Simulation summary

r2SCAN+rVV10 with HSE06 band edges gives Ni on Bi's site in Rb3Ac2BiS6 in C2/m a ZPL energy for hole capture by the -2 charge state of 2.24 eV, a reorganization energy for hole capture by the q = -2 defect of 0.71 eV, an average phonon energy for hole capture in charge state -2 of 20 meV, a lower-bound Huang-Rhys factor for capture of a hole by the defect with charge -2 of 35.3, a classical NMP hole-capture barrier (initial charge state -2) of 0.82 eV and an E_em (radiative h⁺ capture, initial charge -2) of 1.53 eV.

HSE06 gives interstitial H in CdIn4P4Se in R3m a (+/0) defect level above the top of the valence band of 1.25 eV and a (+/0) defect level below the bottom of the conduction band of 0.00 eV.

r2SCAN+U predicts that a (01-12)-oriented B6Ba2CoO12 surface in #148 (O (out of BO) termination above Ba, B (out of BO) and O) has an E_CBM − E_SS (lowest unoccupied surface state) of 0.21 eV and a mean tensile surface stress (τ_11 + τ_22)/2 of 1.2 N/m.

r²SCAN predicts that a (100)-oriented cubic Laves phase NpOs2 surface (half a layer of Np termination above 2 Os) has an E_surf of 2.33 J/m2.

PBE0 predicts that a N–C defect pair (N_O–C_O) in monoclinic O2Zr (remark: C_O–N_O(+7) may not be converged; C_O(+6) may not be converged; a level of C_O–N_O may be missing) has a binding energy E_b ((C_O–N_O)^••••••• formed from C_O^•••••• + N_O^•, > 0 is attractive) of 0.43 eV.

r2SCAN+rVV10 gives the (001) surface of BaAu2S2 in I41/amd (ending in half a plane of Au over BaS2) an outward relaxation of surface Au atoms relative to the slab center of -1.87 Å.

r²SCAN predicts that interstitial Fe diffusion in HfO4Si (zircon-type, q=0, unpaired electrons: 2) (remark: this method missed its lab check) has an E_m along [0 0 1] of 0.43 eV.

r2SCAN+rVV10 with HSE06 band edges predicts that a Te interstitial in OTeZr in #129 has a (2+/+) defect level above the top of the valence band of 1.12 eV, a (2+/+) defect level below the bottom of the conduction band of 0.17 eV, a (+/0) defect level above the top of the valence band of 1.25 eV and a (+/0) defect level below the bottom of the conduction band of 0.04 eV.

r²SCAN gives a Zn–C defect pair (Zn_Ga–C_O) in monoclinic Ga2O3 a binding energy E_b ((C_O–Zn_Ga)^••• formed from C_O^•••• + Zn_Ga′, > 0 is attractive) of 2.35 eV, a binding energy E_b ((C_O–Zn_Ga)^× formed from C_O^• + Zn_Ga′, > 0 is attractive) of 0.80 eV, a binding energy E_b ((C_O–Zn_Ga)′ formed from C_O^× + Zn_Ga′, > 0 is attractive) of -0.32 eV and a binding energy E_b ((C_O–Zn_Ga)′′ formed from C_O′ + Zn_Ga′, > 0 is attractive) of -0.76 eV.

r2SCAN+rVV10 with HSE06 band edges gives an O dopant on a P site in CaP2Sr2 in #72 a ZPL energy for hole capture by the 0 charge state of 1.08 eV, a reorganization energy for hole capture by the q = 0 defect of 0.49 eV, an average phonon energy for hole capture in charge state 0 of 25 meV, a lower-bound Huang-Rhys factor for capture of a hole by the defect with charge 0 of 19.5, a classical NMP hole-capture barrier (initial charge state 0) of 0.17 eV and an E_em (radiative h⁺ capture, initial charge 0) of 0.58 eV.

r2SCAN with HSE06 band edges gives N on S's site in Cu2CdSnSe2S2 in C2 (in the growth that favours it most) a ΔE_f(q = 0) with the Fermi energy at the VBM of 3.27 eV and a ΔE_f(q = -1) with the Fermi energy at the VBM of 3.36 eV.

r2SCAN with HSE06 band edges gives a F interstitial in BaF6Ti in #166 a number of unpaired spins in charge state +1 of 0.00, a number of unpaired spins in charge state 0 of 1 and a number of unpaired spins in charge state -1 of 0.00.

r2SCAN+U predicts that a (110)-oriented CrMnO4 surface in #63 (O termination above Cr and 2 O) has a Cr magnetic moment (topmost sites, within atomic spheres) of 0.17 Bohr magnetons and a Mn magnetic moment (topmost sites, within atomic spheres) of 3.94 Bohr magnetons.

r2SCAN+U predicts that a (011)-oriented Cs3MnO3 surface in #2 (Cs termination above Cs and Cs, from the bulk band edges) (remark: The ionisation energy lies outside the usual range, so it may be wrong) has a valence band maximum below the vacuum level of 1.78 eV.

r2SCAN with HSE06 band edges predicts that N on O's site in KGeO(PO4) in Pna21 (site 4a at 0.11 0.81 0.53) has a FWHM at room temperature of the luminescence from electron capture by a centre of charge 0 of 0.86 eV.

r²SCAN predicts that the (100) surface of ZrGe in Pnma (ending in Zr over Ge) has an outward relaxation of surface Zr atoms relative to the slab center of -0.37 Å.

r2SCAN with HSE06 band edges predicts that a Ti dopant on a Ta site in O4TaTb in #15 (remark: further charges may be stable) has a number of unpaired spins in charge state +2 of 1, a number of unpaired spins in charge state 0 of 1, a number of unpaired spins in charge state -1 of 0.00 and a number of unpaired spins in charge state -2 of 1.

r2SCAN+rVV10 with HSE06 band edges predicts that a S antisite on the Ge site in orthorhombic GeS2 (16b site (0.12, 0.11, 0.27)) (remark: further charges may be stable) has a number of unpaired spins in charge state +2 of 0.00, a number of unpaired spins in charge state 0 of 0.00, a number of unpaired spins in charge state -1 of 1 and a number of unpaired spins in charge state -2 of 0.00.

r2SCAN with HSE06 band edges gives a F antisite on the N site in Br2FLa2N in #72 (under the most favorable growth conditions for the defect) (remark: further charges may be stable) a ΔE_f(q = +2) with the Fermi energy at the VBM of -5.99 eV.

HSE06 predicts that a N dopant on a S site in MgPS2Se in #12 has a (+/-) defect level above the top of the valence band of 0.88 eV and a (+/-) defect level below the bottom of the conduction band of 2.56 eV.

r2SCAN with HSE06 band edges gives a La antisite on the vanadium site in LaO9V3 in #11 (on the 2e position, fractional coordinates 0.74, 0.25, 0.35) a (-/2-) defect level above the top of the valence band of 1.95 eV and a (-/2-) defect level below the bottom of the conduction band of 2.25 eV.

HSE06 predicts that a (001)-oriented CaF8Sb2 surface in #12 (Sb termination above F, from the bulk band edges) has a valence band maximum below the vacuum level of 7.49 eV.

r²SCAN gives a (101)-oriented Co2Sn2Th surface in #129 (Th termination above CoSn) a Co magnetic moment (topmost sites, within atomic spheres) of 1.42 Bohr magnetons.

r2SCAN with HSE06 band edges predicts that a F dopant on an O site in Ga4O7Sn in #31 (4b lattice site, (x, y, z) = (0.14, 0.18, 0.65), growth limit where this defect forms most easily) has a ΔE_f(q = +1) with the Fermi energy at the VBM of -1.79 eV and a ΔE_f(q = -1) with the Fermi energy at the VBM of 3.40 eV.